Simulation summary

Within G0W0 from r2SCAN, Ga₂AlP₃ [#186] is found to have a calculated excess of the least direct gap over the band gap by G0W0, before the exciton of 0.15 eV.
Within r2SCAN, the (201) surface of MgPt2Be2 [P4/mbm] is found to have a surface energy of 1.7 J/m2.